Task: estimate the RPBE//rev-vdW-DF2 result for an adlayer of CH3C on Ru(10-11) (0.93 nm² cell).
Answer: E_f per adsorbate at 1.1 nm⁻² (average, referenced to CH4(g) and H2(g)) 1.20 eV, E_f per adsorbate at 3.2 nm⁻² (average, referenced to CH4(g) and H2(g)) 1.26 eV, E_f per adsorbate at 4.3 nm⁻² (average, referenced to CH4(g) and H2(g)) 1.37 eV, E_f per adsorbate at 5.4 nm⁻² (average, referenced to CH4(g) and H2(g)) 1.48 eV, E_f per adsorbate at 6.5 nm⁻² (average, referenced to CH4(g) and H2(g)) 1.54 eV and E_f per adsorbate at 7.6 nm⁻² (average, referenced to CH4(g) and H2(g)) 1.65 eV

Q: What does r2SCAN+rVV10//rev-vdW-DF2 give for CH* on Al/Sc-terminated Al3Sc(111) (surface cell area 1.16 nm²) (remark: not checked against measurements; the surface itself rearranges; may be too high, as it was run without spin; may be far too high, as forms that rebuild the surface were set aside)?
A: The E_f per adsorbate at 8.6 nm⁻² (average, referenced to CH4(g) and H2(g)) is 1.26 eV.

Task: estimate the r2SCAN+rVV10//rev-vdW-DF2 result for SiF/CoSi2(111) adlayer system with Si termination (surface cell area 1.12 nm²) (remark: not checked against measurements; at best metastable in rev-vdW-DF2; lies above a mixture of thinner and denser layers in rev-vdW-DF2).
Answer: adsorbate formation energy, averaged over all adsorbates at 12.6/nm², with respect to HF(g), SiH4(g) and H2(g) -1.34 eV

Task: estimate the RPBE//rev-vdW-DF2 result for an adlayer of atomic Ru on Ru/Si-terminated CsCl-type RuSi(110) (0.97 nm² cell) (remark: not checked against measurements; the surface itself rearranges; lies above a mixture of thinner and denser layers in rev-vdW-DF2).
Answer: adlayer formation energy per adsorbate at 12.3/nm², with bulk Ru as the reference state 0.80 eV

Q: What does RPBE//rev-vdW-DF2 give for adsorbed layer of F atoms on Si-terminated C54-TiSi2(111) (surface cell area 1.36 nm²) (remark: not checked against measurements)?
A: The mean formation energy per adsorbate at 0.7 per nm², against F2(g) is -3.69 eV.

Task: estimate the RPBE//rev-vdW-DF2 result for layer of H adatoms on the (211) surface of Rh (surface cell area 1.07 nm²).
Answer: mean formation energy per adsorbate at 0.9 per nm², against H2(g) -0.43 eV, mean formation energy per adsorbate at 5.6 per nm², against H2(g) -0.43 eV, mean formation energy per adsorbate at 9.4 per nm², against H2(g) -0.37 eV, mean formation energy per adsorbate at 11.2 per nm², against H2(g) -0.34 eV, mean formation energy per adsorbate at 13.1 per nm², against H2(g) -0.34 eV and mean formation energy per adsorbate at 16.9 per nm², against H2(g) -0.32 eV

Q: What does r2SCAN+rVV10//rev-vdW-DF2 give for an adlayer of N(CH3)2 on N/Ti-terminated TiN(100) (1.07 nm² cell) (remark: not checked against measurements; a forced packing, past saturation)?
A: The adsorbate formation energy, averaged over all adsorbates at 6.5/nm², with respect to CH4(g), NH3(g) and H2(g) is 1.99 eV.

Q: What does rev-vdW-DF2 give for NH2/Mo5Si3(110) adlayer system with Si termination (surface cell area 1.01 nm²) (remark: not checked against measurements; the surface itself rearranges)?
A: The E_f per adsorbate at 9.9 nm⁻² (average, referenced to NH3(g) and H2(g)) is -0.46 eV, the E_f per adsorbate at 11.9 nm⁻² (average, referenced to NH3(g) and H2(g)) is -0.35 eV, the E_f per adsorbate at 13.9 nm⁻² (average, referenced to NH3(g) and H2(g)) is -0.18 eV and the E_f per adsorbate at 15.9 nm⁻² (average, referenced to NH3(g) and H2(g)) is 0.09 eV.

Task: estimate the RPBE//rev-vdW-DF2 result for Al(CH3)/Al3Ta(110) adlayer system with Al termination (surface cell area 1.4 nm²) (remark: not checked against measurements; lies above a mixture of thinner and denser layers in rev-vdW-DF2).
Answer: average formation energy per adsorbate with respect to solid Al, CH4 gas and H2 gas, 2.9 adsorbates/nm² 0.58 eV and average formation energy per adsorbate with respect to solid Al, CH4 gas and H2 gas, 4.3 adsorbates/nm² 0.51 eV

Q: What does rev-vdW-DF2 give for N(CH3)2 on γ-phase TiAl(110) with Al termination (surface cell area 1.37 nm²) (remark: not checked against measurements; the surface itself rearranges; at best metastable in rev-vdW-DF2; may be far too high, as forms that rebuild the surface were set aside)?
A: The adsorbate formation energy, averaged over all adsorbates at 7.3/nm², with respect to CH4(g), NH3(g) and H2(g) is 2.07 eV.

Task: estimate the r2SCAN+rVV10//rev-vdW-DF2 result for CH* on Si/Ti-terminated Ti5Si3(0001) (surface cell area 1.44 nm²) (remark: not checked against measurements; run without spin, with rev-vdW-DF2's change with spin added; the program warned about an electronic state).
Answer: E_f per adsorbate at 0.7 nm⁻² (average, referenced to CH4(g) and H2(g)) 0.35 eV, E_f per adsorbate at 2.8 nm⁻² (average, referenced to CH4(g) and H2(g)) 0.53 eV, E_f per adsorbate at 4.2 nm⁻² (average, referenced to CH4(g) and H2(g)) 0.72 eV, E_f per adsorbate at 6.3 nm⁻² (average, referenced to CH4(g) and H2(g)) 0.95 eV and E_f per adsorbate at 8.3 nm⁻² (average, referenced to CH4(g) and H2(g)) 1.17 eV

Task: estimate the r2SCAN+rVV10//rev-vdW-DF2 result for adsorbed CH2CHCH2 on the (111) surface of molybdenum (surface cell area 1.2 nm²) (remark: a forced packing, past saturation).
Answer: E_f per adsorbate at 6.7 nm⁻² (average, referenced to CH4(g) and H2(g)) 2.82 eV

Task: estimate the RPBE//rev-vdW-DF2 result for P/RhSi(011) with Si termination (MnP-type, b < a < c setting) (surface cell area 1.58 nm²) (remark: not checked against measurements; lies above a mixture of thinner and denser layers in rev-vdW-DF2).
Answer: E_f per adsorbate at 5.1 nm⁻² (average, referenced to PH3(g) and H2(g)) -0.39 eV

Q: What does optB88-vdW//rev-vdW-DF2 give for OH/TaSi2(10-12) adlayer system with Si termination (surface cell area 1.53 nm²) (remark: not checked against measurements; the surface itself rearranges; may be far too high, as forms that rebuild the surface were set aside)?
A: The E_f per adsorbate at 13.8 nm⁻² (average, referenced to H2O(g) and H2(g)) is -1.12 eV and the E_f per adsorbate at 17.7 nm⁻² (average, referenced to H2O(g) and H2(g)) is -1.01 eV.

Task: estimate the optB88-vdW//rev-vdW-DF2 result for CHC-covered Ni-terminated δ-Ni2Si(100), indexed with b < a < c (surface cell area 1.05 nm²) (remark: not checked against measurements).
Answer: E_f per adsorbate at 1.0 nm⁻² (average, referenced to CH4(g) and H2(g)) 3.25 eV, E_f per adsorbate at 1.9 nm⁻² (average, referenced to CH4(g) and H2(g)) 3.24 eV, E_f per adsorbate at 2.9 nm⁻² (average, referenced to CH4(g) and H2(g)) 3.25 eV, E_f per adsorbate at 3.8 nm⁻² (average, referenced to CH4(g) and H2(g)) 3.26 eV, E_f per adsorbate at 4.8 nm⁻² (average, referenced to CH4(g) and H2(g)) 3.40 eV and E_f per adsorbate at 5.7 nm⁻² (average, referenced to CH4(g) and H2(g)) 3.50 eV

Q: What does rev-vdW-DF2 give for ethylcyclopentadienyl on the Ir(211) surface (surface cell area 1.82 nm²) (remark: not checked against measurements)?
A: The E_f per adsorbate at 0.5 nm⁻² (average, referenced to CH4(g) and H2(g)) is 4.06 eV, the E_f per adsorbate at 1.1 nm⁻² (average, referenced to CH4(g) and H2(g)) is 4.09 eV, the E_f per adsorbate at 1.6 nm⁻² (average, referenced to CH4(g) and H2(g)) is 4.21 eV, the E_f per adsorbate at 2.2 nm⁻² (average, referenced to CH4(g) and H2(g)) is 4.30 eV, the E_f per adsorbate at 2.7 nm⁻² (average, referenced to CH4(g) and H2(g)) is 4.81 eV and the E_f per adsorbate at 3.3 nm⁻² (average, referenced to CH4(g) and H2(g)) is 5.22 eV.

Task: estimate the optB88-vdW//rev-vdW-DF2 result for an adlayer of Al(CH3) on Ni(111) (0.85 nm² cell) (remark: not checked against measurements; at best metastable in rev-vdW-DF2; lies above a mixture of thinner and denser layers in rev-vdW-DF2).
Answer: average formation energy per adsorbate with respect to solid Al, CH4 gas and H2 gas, 11.8 adsorbates/nm² -0.12 eV

Q: What does rev-vdW-DF2 give for NH/NiSi2(111) adlayer system with Si termination (surface cell area 1.15 nm²) (remark: not checked against measurements; the surface itself rearranges)?
A: The E_f per adsorbate at 12.2 nm⁻² (average, referenced to NH3(g) and H2(g)) is 0.12 eV.

Task: estimate the rev-vdW-DF2 result for adsorbed CH3O on the (111) surface of copper (surface cell area 0.9 nm²) (remark: a forced packing, past saturation).
Answer: adsorbate formation energy, averaged over all adsorbates at 12.2/nm², with respect to CH4(g), H2O(g) and H2(g) 1.87 eV

Q: What does optB88-vdW//rev-vdW-DF2 give for N(CH3)2/Al3Ti(110) adlayer system with Al termination (surface cell area 1.4 nm²) (remark: not checked against measurements; lies above a mixture of thinner and denser layers in rev-vdW-DF2)?
A: The adsorbate formation energy, averaged over all adsorbates at 5.0/nm², with respect to CH4(g), NH3(g) and H2(g) is 1.09 eV.

Task: estimate the optB88-vdW//rev-vdW-DF2 result for layer of Cl adatoms on the (0001) surface of Co (surface cell area 0.85 nm²) (remark: not checked against measurements).
Answer: mean formation energy per adsorbate at 9.4 per nm², against Cl2(g) -2.08 eV, mean formation energy per adsorbate at 10.6 per nm², against Cl2(g) -1.88 eV and mean formation energy per adsorbate at 14.1 per nm², against Cl2(g) -1.17 eV

Task: estimate the RPBE//rev-vdW-DF2 result for H adlayer on the mixed Hf/N-terminated HfN(100) surface (surface cell area 1.03 nm²) (remark: not checked against measurements; lies above a mixture of thinner and denser layers in rev-vdW-DF2; the program warned about an electronic state).
Answer: mean formation energy per adsorbate at 7.8 per nm², against H2(g) -0.12 eV

Task: estimate the RPBE//rev-vdW-DF2 result for CN* on Ni/Si-terminated NiSi(111) (surface cell area 1.16 nm²) (remark: not checked against measurements; the surface itself rearranges; at best metastable in rev-vdW-DF2).
Answer: adsorbate formation energy, averaged over all adsorbates at 13.8/nm², with respect to CH4(g), NH3(g) and H2(g) 3.86 eV

Task: estimate the r2SCAN+rVV10//rev-vdW-DF2 result for N(CH3)2 adsorbed on Al-terminated θ-CuAl2(001) (surface cell area 1.46 nm²) (remark: not checked against measurements; the surface itself rearranges; at best metastable in rev-vdW-DF2; may be far too high, as forms that rebuild the surface were set aside).
Answer: adsorbate formation energy, averaged over all adsorbates at 6.2/nm², with respect to CH4(g), NH3(g) and H2(g) 1.60 eV